Simulation summary

r2SCAN gives Ca2Pd4GaAl3 [P-4m2] a mean Bader basin volume (Ca) of 14.0 Å³, a mean Bader basin volume (Pd) of 28.6 Å³, a mean Bader basin volume (Ga) of 17.3 Å³ and a mean Bader basin volume (Al) of 9.7 Å³.
r2SCAN gives Sc5ZrCu4 [P4/mmm] a mean Bader basin volume (Sc) of 12.2 Å³, a mean Bader basin volume (Zr) of 31.1 Å³ and a mean Bader basin volume (Cu) of 22.7 Å³.
r²SCAN+rVV10 predicts that C24H14O [P2_1] has a mean Bader basin volume (C) of 10.5 Å³, a mean Bader basin volume (H) of 6.2 Å³ and a mean Bader basin volume (O) of 16.4 Å³.
r2SCAN gives Ca3AuGa3Sn2 [P-62m] a mean Bader basin volume (Ca) of 14.3 Å³, a mean Bader basin volume (Au) of 28.7 Å³, a mean Bader basin volume (Ga) of 21.8 Å³ and a mean Bader basin volume (Sn) of 36.0 Å³.
r2SCAN predicts that BaY2ZnS5 [I4/mcm] has a mean Bader basin volume (Ba) of 25.5 Å³, a mean Bader basin volume (Y) of 14.4 Å³, a mean Bader basin volume (Zn) of 12.2 Å³ and a mean Bader basin volume (S) of 26.8 Å³.
r2SCAN gives MgMo4Rh5 [P4/mmm] a mean Bader basin volume (Mg) of 5.3 Å³, a mean Bader basin volume (Mo) of 13.4 Å³ and a mean Bader basin volume (Rh) of 17.3 Å³.
r²SCAN+rVV10 gives NaCmI4 [P-1] a mean Bader basin volume (Na) of 10.7 Å³, a mean Bader basin volume (Cm) of 21.6 Å³ and a mean Bader basin volume (I) of 48.3 Å³.
r2SCAN predicts that Pd12PtZn3 [P4/mmm] has a mean Bader basin volume (Pd) of 15.3 Å³, a mean Bader basin volume (Pt) of 16.9 Å³ and a mean Bader basin volume (Zn) of 11.1 Å³.
r²SCAN+rVV10 gives KBeCrTe3 [Cmcm] a mean Bader basin volume (K) of 21.9 Å³, a mean Bader basin volume (Be) of 3.1 Å³, a mean Bader basin volume (Cr) of 12.4 Å³ and a mean Bader basin volume (Te) of 42.3 Å³.
r²SCAN+rVV10 predicts that Rb2VSe5 [C2] has a mean Bader basin volume (Rb) of 29.5 Å³, a mean Bader basin volume (V) of 11.0 Å³ and a mean Bader basin volume (Se) of 36.8 Å³.
r2SCAN predicts that CsRbPdF4 [Pmmm] has a mean Bader basin volume (Cs) of 33.8 Å³, a mean Bader basin volume (Rb) of 25.3 Å³, a mean Bader basin volume (Pd) of 19.2 Å³ and a mean Bader basin volume (F) of 15.9 Å³.
r2SCAN predicts that MgSeO4 [Cmce] has a mean Bader basin volume (Mg) of 5.0 Å³, a mean Bader basin volume (Se) of 7.8 Å³ and a mean Bader basin volume (O) of 14.4 Å³.
r2SCAN predicts that ZrTiNi [Pnma] has a mean Bader basin volume (Zr) of 16.5 Å³, a mean Bader basin volume (Ti) of 11.7 Å³ and a mean Bader basin volume (Ni) of 22.3 Å³.
r2SCAN gives CuTaF6 [R-3] a mean Bader basin volume (Cu) of 11.7 Å³, a mean Bader basin volume (Ta) of 8.9 Å³ and a mean Bader basin volume (F) of 15.1 Å³.
r2SCAN predicts that SrHgZnF6 [P-31c] has a mean Bader basin volume (Sr) of 17.9 Å³, a mean Bader basin volume (Hg) of 18.9 Å³, a mean Bader basin volume (Zn) of 8.5 Å³ and a mean Bader basin volume (F) of 16.0 Å³.
r²SCAN+U predicts that Tl4MgNi4O12 [P1] has a mean Bader basin volume (Tl) of 15.7 Å³, a mean Bader basin volume (Mg) of 4.7 Å³, a mean Bader basin volume (Ni) of 9.0 Å³ and a mean Bader basin volume (O) of 11.9 Å³.